Calculated properties

r2SCAN run on orthorhombic Ta2FeCoNi4 (Cmmm) finished: calculated density = 12.12 g/cm^3, average nearest-neighbor distance = 2.534 Å, cell parameter a = 5.081 Å, cell parameter along the b axis = 7.540 Å, length of lattice vector c = 5.088 Å, mean bond length at the Co site for 12-fold coordination = 2.581 Å
r2SCAN+D3(BJ) run on SrAs2Sc2O7 (R32) finished: lowest ω_opt(Γ) (< 0 if imaginary) = 40.42 1/cm, average electronic part of the relative permittivity = 3.136, long-wavelength refractive index n∞ averaged over polarisation directions = 1.771, refractive index difference ne − no = -0.083
HSE06+D3(BJ) run on trigonal Pd3TeS3Se2 (P3m1), lattice parameters set to Pt3TeS3Se2 values finished: computed energy band gap = 0.00 eV
LDA run on rhombohedral RbNa2P (R-3m) (remark: doubtful: the gap is so narrow that the bands may be inverted) finished: directionally averaged hole effective mass (harmonic mean) = 0.194 mₑ
r2SCAN run on orthorhombic HfSnO4 (Cmmm), m/n superlattice, m = 1, n = 1 finished: ω_max(Γ) of the simulation cell = 784.8 1/cm
PBEsol run on fluorite-type PtSn2, (110) plane strained biaxially by -1.2% finished: DOS within ~0.2 eV of EF = 0.345 states/eV per atom, mean Fermi velocity ⟨vF⟩ = 8.675 10⁵ m/s, E(ε) − E(0) = 2.740 meV/atom, avg. in-plane stress (+ = tension) = -1.523 GPa
optB88-vdW run on tetragonal Ba2SrSiO5 (I4/mcm) finished: electron effective mass = 1.22 mₑ
HSE06+D3(BJ) run on monoclinic TeSe2 (C2) finished: computed energy band gap = 1.21 eV
SG4 run on rhombohedral Ge5SiC2 (R3m) finished: E_form = 0.50 eV per atom
r2SCAN run on orthorhombic BeZn3SeTeS2 (Pmm2) finished: electron effective mass = 0.25 mₑ
r2SCAN run on rhombohedral Pb3Sn2S2Se3 (R3m), (11-20) plane strained biaxially by -0.5% finished: lowest ω_opt(Γ) (< 0 if imaginary) = -34.36 1/cm
r2SCAN run on MgTi2Rh3 (P4/mmm) finished: atomic volume = 14.8 A^3/atom
HSE06 run on CdZnTe2 (Pmm2), +2% biaxial strain in the (001) plane finished: computed lowest direct band-gap energy E_dir = 1.657 eV, E(ε) − E(0) = 3.999 meV/atom, avg. in-plane stress (+ = tension) = 0.982 GPa
r2SCAN run on FeNi2Te4 (C2/m), at 10 GPa finished: lowest ω_opt(Γ) (< 0 if imaginary) = 61.85 1/cm
HSE06+D3(BJ) run on W2O3 (P63/mmc) finished: atomic volume = 10.8 A^3/atom
r2SCAN run on In4As2PSb (I-4), +1% biaxial strain in the (001) plane finished: E(ε) − E(0) = 1.385 meV/atom, avg. in-plane stress (+ = tension) = 0.748 GPa